Calculated properties

formula  space group  case  functional  remark  result
cubic cobalt  #225  interstitial N diffusion, ferromagnetic, under 1 bar each of NH3 and H2, as if the solution stayed dilute and no compound formed  PBEsol + harmonic transition-state theory on rescaled RPBE geometries and vibrations  the same calculation in RPBE missed its lab check on diffusivities  log10 of the permeability in atoms/(m s) (100 °C) -7.3; log10 of the permeability in atoms/(m s) (400 °C) 6.7
cubic scandium trialuminide  #221  interstitial S diffusion, under 1 bar of S2, as if the solution stayed dilute and no compound formed  r2SCAN+rVV10 + harmonic transition-state theory on rescaled r2SCAN geometries and vibrations  not checked against measurements  log10 of the permeability in atoms/(m s) (100 °C) -12.8; log10 of the permeability in atoms/(m s) (400 °C) 0.7; log10 of the permeability in atoms/(m s) (800 °C) 7.1
tetragonal copper dialuminide  #140  interstitial P diffusion, in the fastest direction, along [001], under 1 bar of P2, as if the solution stayed dilute and no compound formed  r2SCAN + harmonic transition-state theory  not checked against measurements  log10 of the permeability in atoms/(m s) (100 °C) 9.0; log10 of the permeability in atoms/(m s) (400 °C) 12.9; log10 of the permeability in atoms/(m s) (800 °C) 14.8
ScAl  Pm-3m  H migration by the interstitial mechanism, no tunneling, under 1 bar of H2, as if the solution stayed dilute and no compound formed  RPBE + harmonic transition-state theory on rescaled r2SCAN geometries and vibrations  not checked against measurements  log10 of the permeability in atoms/(m s) (100 °C) 11.3; log10 of the permeability in atoms/(m s) (400 °C) 15.0; log10 of the permeability in atoms/(m s) (800 °C) 16.7
cubic aluminum  #225  interstitial F diffusion, under 1 bar of F2, as if the solution stayed dilute and no compound formed  PBEsol + harmonic transition-state theory on rescaled r2SCAN geometries and vibrations  not checked against measurements; beyond the dilute limit, so only a formal value  log10 of the permeability in atoms/(m s) (100 °C) 39.8; log10 of the permeability in atoms/(m s) (400 °C) 30.3; log10 of the permeability in atoms/(m s) (800 °C) 26.0
cubic rhodium  #225  interstitial S diffusion, under 1 bar of S2, as if the solution stayed dilute and no compound formed  RPBE + harmonic transition-state theory on rescaled r2SCAN geometries and vibrations  not checked against measurements; the small cell strains the saddle, raising its energy  log10 of the permeability in atoms/(m s) (100 °C) -24.7; log10 of the permeability in atoms/(m s) (400 °C) -6.0; log10 of the permeability in atoms/(m s) (800 °C) 2.8
Ni3Si  Pm-3m  F migration by the interstitial mechanism, under 1 bar each of HF and H2, as if the solution stayed dilute and no compound formed  r2SCAN+rVV10 + harmonic transition-state theory on rescaled r2SCAN geometries and vibrations  not checked against measurements  log10 of the permeability in atoms/(m s) (100 °C) -56.6; log10 of the permeability in atoms/(m s) (400 °C) -23.2; log10 of the permeability in atoms/(m s) (800 °C) -7.6
TiAl  P4/mmm  F migration by the interstitial mechanism, in the fastest direction, along [001], under 1 bar of F2, as if the solution stayed dilute and no compound formed  RPBE + harmonic transition-state theory on rescaled r2SCAN geometries and vibrations  not checked against measurements; run without spin, though r2SCAN would give the crystal moments; beyond the dilute limit, so only a formal value  log10 of the permeability in atoms/(m s) (100 °C) 30.3; log10 of the permeability in atoms/(m s) (400 °C) 25.0; log10 of the permeability in atoms/(m s) (800 °C) 22.6
TiAl3  I4/mmm  F migration by the interstitial mechanism, in the fastest direction, within the (001) plane, under 1 bar of F2, as if the solution stayed dilute and no compound formed  r2SCAN + harmonic transition-state theory  not checked against measurements; beyond the dilute limit, so only a formal value  log10 of the permeability in atoms/(m s) (100 °C) 34.7; log10 of the permeability in atoms/(m s) (400 °C) 27.2; log10 of the permeability in atoms/(m s) (800 °C) 23.8
cubic iron  #229  interstitial C diffusion, ferromagnetic, under 1 bar each of CH4 and H2, as if the solution stayed dilute and no compound formed  r2SCAN + harmonic transition-state theory on rescaled RPBE geometries and vibrations  the same calculation in RPBE missed its lab check on diffusivities; this functional tends to overestimate metals' moments  log10 of the permeability in atoms/(m s) (100 °C) -5.1; log10 of the permeability in atoms/(m s) (400 °C) 9.6
cubic cobalt monosilicide  #198  interstitial C diffusion, under 1 bar each of CH4 and H2, as if the solution stayed dilute and no compound formed  PBEsol + harmonic transition-state theory on rescaled r2SCAN geometries and vibrations  not checked against measurements  log10 of the permeability in atoms/(m s) (100 °C) -49.5; log10 of the permeability in atoms/(m s) (400 °C) -15.1; log10 of the permeability in atoms/(m s) (800 °C) 1.0
cubic niobium carbide  #225  interstitial H diffusion, no tunneling, under 1 bar of H2, as if the solution stayed dilute and no compound formed  PBEsol + harmonic transition-state theory on rescaled r2SCAN geometries and vibrations  not checked against measurements; the defect's cell may have distorted, which slightly raises its energy; the barrier differs much at the rougher settings that chose the path  log10 of the permeability in atoms/(m s) (100 °C) -10.6; log10 of the permeability in atoms/(m s) (400 °C) 2.8; log10 of the permeability in atoms/(m s) (800 °C) 9.2
hexagonal vanadium nitride  #187  interstitial H diffusion, no tunneling, in the fastest direction, along [001], under 1 bar of H2, as if the solution stayed dilute and no compound formed  r2SCAN+rVV10 + harmonic transition-state theory on rescaled r2SCAN geometries and vibrations  not checked against measurements  log10 of the permeability in atoms/(m s) (100 °C) -5.3; log10 of the permeability in atoms/(m s) (400 °C) 5.9; log10 of the permeability in atoms/(m s) (800 °C) 11.1
hexagonal tungsten carbide  #187  interstitial H diffusion, no tunneling, in the fastest direction, along [001], under 1 bar of H2, as if the solution stayed dilute and no compound formed  RPBE + harmonic transition-state theory on rescaled r2SCAN geometries and vibrations  not checked against measurements  log10 of the permeability in atoms/(m s) (100 °C) 0.7; log10 of the permeability in atoms/(m s) (400 °C) 9.3; log10 of the permeability in atoms/(m s) (800 °C) 13.3
orthorhombic titanium disilicide  #70  interstitial O diffusion, with a the shortest axis and c the longest, in the fastest direction, along [100], under 1 bar each of H2O and H2, as if the solution stayed dilute and no compound formed  r2SCAN + harmonic transition-state theory  not checked against measurements; reaching this path from the most stable site may cost more  log10 of the permeability in atoms/(m s) (100 °C) -3.7; log10 of the permeability in atoms/(m s) (400 °C) 7.0; log10 of the permeability in atoms/(m s) (800 °C) 12.1
cubic zirconium nitride  #225  interstitial F diffusion, under 1 bar of F2, as if the solution stayed dilute and no compound formed  r2SCAN+rVV10 + harmonic transition-state theory on rescaled r2SCAN geometries and vibrations  not checked against measurements; beyond the dilute limit, so only a formal value  log10 of the permeability in atoms/(m s) (100 °C) -3.2